First-principles data

HISS predicts that O_i in amorphous InGaZnO4 generated with a cooling rate of 3 K/ps (remark: a learned potential made the glass; not checked against measurements, and a related check on crystals missed) has a site-to-site standard deviation of the 0/-2 thermodynamic transition level of 0.21 eV and a standard deviation across defect sites of the 0/-2 thermodynamic transition level measured from the valence band edge of 0.19 eV.